Computed values

formula  system  method  remark  oxygen-17 quadrupolar coupling C_Q [MHz]  electric field gradient asymmetry parameter
low-density amorphous InGaZnO₄ (5.53 g/cm³)  O atom (bonded to 2 Ga and 1 Zn; 2.84 Å from the defect) at an O vacancy holding one H (charge +1; as H on metal; the missing O was bonded to 3 In and 1 Ga; nearest metals Ga at 1.9 Å, In at 2.3 Å, In at 2.4 Å, In at 2.5 Å and In at 3.0 Å)  r2SCAN  such values missed their lab check; a learned potential made the glass  4.81  0.58